Simulation summary

Sb2Te3, recoiling Sb atom, tetradymite structure, bonded to 6 Te, 140-atom cell at 0 K, at r2SCAN+rVV10's lattice, kicked about 3° off the line of one of its bonds, towards that neighbour, 3° from pointing at a bonded neighbour, 54° from the c axis, on a line that passes 0.1 Å from the Te atom 3.0 Å ahead, one trajectory after a recoil of 14.3 eV by r2SCAN molecular dynamics => PKA displacement at t = 78.21 fs 1.18 angstrom, PKA displacement at t = 115.29 fs 0.99 angstrom, PKA displacement at t = 172.8 fs 0.64 angstrom, PKA displacement at t = 255.3 fs 0.14 angstrom, PKA displacement at t = 382.8 fs 0.09 angstrom, PKA displacement at t = 577.8 fs 1.08 angstrom
AlSb (F-43m), primary knock-on aluminum atom, single 18.8 eV recoil along [-1 -0.72 0.65] in a 144-atom cell at 0 K, 4-fold Sb coordination, launched 11° from the vector to a bonded neighbour, initial line of flight passing 0.5 Å from the Sb atom 2.6 Å ahead by r2SCAN molecular dynamics => PKA displacement at t = 3.91 fs 0.45 angstrom, PKA displacement at t = 4.91 fs 0.56 angstrom, PKA displacement at t = 7.02 fs 0.78 angstrom, PKA displacement at t = 10.88 fs 1.09 angstrom, PKA displacement at t = 16.12 fs 1.21 angstrom, PKA displacement at t = 24.43 fs 1.06 angstrom
BN (F-43m), recoiling B atom, bonded to 4 N, 184-atom cell at 0 K, kicked along [-1 1 0.2], 43° from pointing at a bonded neighbour, on a line that passes 0.3 Å from the B atom 2.5 Å ahead, one trajectory after a recoil of 117 eV by r2SCAN molecular dynamics => PKA displacement at t = 23.14 fs 3.91 angstrom, PKA displacement at t = 33.89 fs 3.95 angstrom, PKA displacement at t = 51.09 fs 4.70 angstrom, PKA displacement at t = 77.07 fs 4.99 angstrom, PKA displacement at t = 114.93 fs 3.45 angstrom, PKA displacement at t = 171.02 fs 2.86 angstrom